Calculated properties

LAK on r2SCAN geometries run on InGaZnO4 (space group R3m) doped with 3.1×10²¹ cm⁻³ Si on 25% of the Ga sites, crystal with Ga and Zn in separate layers, periodic array of neutral dopants, at the undoped r2SCAN lattice, no spin-orbit coupling (remark: the same calculation in HSE06 missed its lab check) finished: rigid-band blue shift of the absorption edge of the undoped host at the same electron density = 1.960 eV, optical effective mass m*_opt from rigidly filling the undoped host's conduction band with as many electrons = 0.646 m0, unscreened Drude plasma frequency of the pure host with equivalent rigid-band electron doping = 2.56 eV
r²SCAN run on Ge (Fd-3m) doped with 0.781 at.% substitutional Ga (3.4×10²⁰ cm⁻³), periodic array of neutral dopants, at the undoped r2SCAN lattice, no spin-orbit coupling, conduction band edge taken at L (remark: the same calculation in HSE06 missed its lab check) finished: shift of the absorption edge to higher energy = 0.397 eV, optical (conductivity) effective mass of holes = 0.268 m0, unscreened plasma energy ħω_p = 1.33 eV
HSE06 on r2SCAN geometries run on GaN:Be (P6₃mc) with [Be] = 9.2×10²⁰ cm⁻³ (2.08% of Ga sites), periodic array of neutral dopants, at the undoped r2SCAN lattice, no spin-orbit coupling (remark: this method missed its lab check) finished: shift of the absorption edge to higher energy = 0.196 eV, optical (conductivity) effective mass of holes = 1.32 m0, unscreened plasma energy ħω_p = 0.979 eV
r²SCAN run on C-doped GaAs (F-43m, 3.4×10²⁰ cm⁻³, 1.56% of As sites substituted), periodic array of neutral dopants, at the undoped r2SCAN lattice, no spin-orbit coupling (remark: the same calculation in HSE06 missed its lab check) finished: shift of the absorption edge to higher energy = 0.198 eV, optical (conductivity) effective mass of holes = 0.403 m0, unscreened plasma energy ħω_p = 1.08 eV
TASK on r2SCAN geometries run on Se-doped InP (F-43m, 7.3×10²⁰ cm⁻³, 3.7% of P sites substituted), periodic array of neutral dopants, at the undoped r2SCAN+rVV10 lattice, no spin-orbit coupling (remark: the same calculation in HSE06 missed its lab check; the sampled k-points may miss some valleys) finished: absorption-edge blueshift for the pristine host with as many added electrons and a uniform compensating background = 0.815 eV, optical mass m_opt with the donors replaced by host atoms and jellium at the same free-electron count = 0.287 m0, unscreened plasma energy ħω_p of the undoped host at the same electron density in jellium = 1.87 eV
r²SCAN run on S-doped InAs (F-43m, 5.6×10²⁰ cm⁻³, 3.12% of As sites substituted), periodic array of neutral dopants, at the undoped r2SCAN+rVV10 lattice, no spin-orbit coupling (remark: the same calculation in HSE06 missed its lab check) finished: rigid-band blue shift of the absorption edge of the undoped host at the same electron density = 1.426 eV, optical effective mass m*_opt from rigidly filling the undoped host's conduction band with as many electrons = 0.237 m0, unscreened Drude plasma frequency of the pure host with equivalent rigid-band electron doping = 1.80 eV
TASK on r2SCAN geometries run on Ga-site-doped GaN (P63mc, [Be]/([Be]+[Ga]) = 2.78%, N_Be = 1.2×10²¹ cm⁻³), periodic array of neutral dopants, at the undoped r2SCAN lattice, no spin-orbit coupling (remark: the same calculation in HSE06 missed its lab check) finished: shift of the absorption edge to higher energy = 0.278 eV, optical (conductivity) effective mass of holes = 1.43 m0, unscreened plasma energy ħω_p = 1.09 eV
HSE06 on r2SCAN geometries run on F-43m phase of GaAs with Se-for-As substitution at 6.25% of the As positions (doping level 1.4×10²¹ cm⁻³), periodic array of neutral dopants, at the undoped r2SCAN lattice, no spin-orbit coupling (remark: this method missed its lab check; the sampled k-points may miss some valleys) finished: absorption-edge blueshift for the pristine host with as many added electrons and a uniform compensating background = 0.875 eV, optical mass m_opt with the donors replaced by host atoms and jellium at the same free-electron count = 0.233 m0, unscreened plasma energy ħω_p of the undoped host at the same electron density in jellium = 2.85 eV
r²SCAN run on heavily doped β-Ga2O3 (C2/m) in which Ti occupies 2.5% of the Ga positions (N_Ti = 9.5×10²⁰ cm⁻³), periodic array of neutral dopants, site beside 6 O, at the undoped r2SCAN lattice, no spin-orbit coupling (remark: the same calculation in HSE06 missed its lab check; dopant states pin the Fermi level, so the carrier count is an estimate) finished: rigid-band blue shift of the absorption edge of the undoped host at the same electron density = 0.339 eV, optical effective mass m*_opt from rigidly filling the undoped host's conduction band with as many electrons = 0.308 m0, unscreened Drude plasma frequency of the pure host with equivalent rigid-band electron doping = 0.772 eV
r²SCAN run on GaN (P63mc) with Ge on 1.39% of the Ga sites (6.1×10²⁰ cm⁻³), periodic array of neutral dopants, at the undoped r2SCAN lattice, no spin-orbit coupling (remark: the same calculation in HSE06 missed its lab check) finished: rigid-band blue shift of the absorption edge of the undoped host at the same electron density = 1.088 eV, optical effective mass m*_opt from rigidly filling the undoped host's conduction band with as many electrons = 0.370 m0, unscreened Drude plasma frequency of the pure host with equivalent rigid-band electron doping = 1.51 eV
LAK on r2SCAN geometries run on Ge (Fd-3m) doped with 1.56 at.% substitutional Al (6.8×10²⁰ cm⁻³), periodic array of neutral dopants, at the undoped r2SCAN lattice, no spin-orbit coupling, conduction band edge taken at L (remark: the same calculation in HSE06 missed its lab check) finished: band-filling shift of the absorption edge for as many holes in the rigid bands of the dopant-free host = 0.589 eV, optical effective mass of the undoped host at the same hole concentration in the rigid-band approximation = 0.296 m0, bare plasma energy for the same number of holes in the rigid bands of the undoped host = 1.78 eV
r²SCAN run on Si-doped InP (F-43m, 3.1×10²⁰ cm⁻³, 1.56% of P sites substituted), periodic array of neutral dopants, at the undoped r2SCAN+rVV10 lattice, no spin-orbit coupling (remark: the same calculation in HSE06 missed its lab check) finished: shift of the absorption edge to higher energy = 0.141 eV, optical (conductivity) effective mass of holes = 0.550 m0, unscreened plasma energy ħω_p = 0.877 eV